Computed values

the reaction MoH2Cp2* → MoHCp2* + H* on Mo(321) precovered with 10.8 H per nm², 1.67 nm² cell | RPBE//rev-vdW-DF2 | ETS relative to the gas-phase reactant -0.23 eV | coverage-induced shift of the transition-state energy from its clean-surface value, both relative to the gas phase 1.86 eV
amorphous indium gallium zinc oxide with an atomic ratio of In:Ga:Zn = 4:1:1, O atom (bonded to 4 In; 3.57 Å from the defect) at an O vacancy (charge 0; the missing O was bonded to 3 In; nearest metals In at 1.5 Å, In at 2.3 Å, In at 2.8 Å, In at 3.8 Å and In at 3.9 Å) | r²SCAN (remark: not checked against measurements; a learned potential made the glass; includes a lasting rearrangement of the glass; with the core hole its sign may differ) | initial-state O 1s core-level binding energy shift relative to the O average in the defect-free film 0.06 eV | initial-state O 1s core-level binding energy shift relative to the same atom in the defect-free structure 0.32 eV
hydroxylated α-Al2O3(0001) slab bearing 15.3 bridging OH per square nanometer of surface, band of the bend of OH bonded to two Al and Hf (mixed with the bend of OH bonded to two Al; the higher in wavenumber of 2 such; one mode per cell) at the reacting site before the step O-H* + (O)2HfCl2* → (O)3HfCl* + HCl (earlier: HfCl4 binds at O-H and loses Cl as HCl, then the grafted group loses Cl as HCl to another O-H), 1.4 nm² cell | r2SCAN+rVV10 (remark: such values missed their lab check in r2SCAN+rVV10) | ν̃_harm 847 cm-1
aluminum nitride AlN (P63mc), Ge_Al at a perfect a-type screw dislocation in the basal plane, Burgers vector 1/3⟨11-20⟩, line along ⟨11-20⟩, core structure: shuffle set, in the middle of a six-membered ring, one defect per 12.4 Å of line | HSE06 on r2SCAN geometries (remark: not checked against measurements) | stable q (core site, EF − EV = Eg/2) 1 e | equilibrium charge state q in the bulk for EF = E_VBM + Eg/2 1 e | +1/-1 charge-state transition energy at the dislocation core, referenced to the bulk valence band edge 3.76 eV | ε(+1/-1) − E_VBM in the bulk 4.76 eV